First-principles data

Compound, Symmetry, System, Method, Remark, Voronoi spin population of the atom [electrons]
diamond cubic Si, Fd-3m, "As on Si's site next to interstitial F, charge +1, spin 1/2, about Cs symmetry, nucleus: Si with 4 Si at 2.32 to 2.35 Å, 2.32 Å from the atom with the most spin, mean of 2 alike", DD-PBE0 on HSE06 geometries, this charge is never the stable one; probably depends on the cell's size, 0.037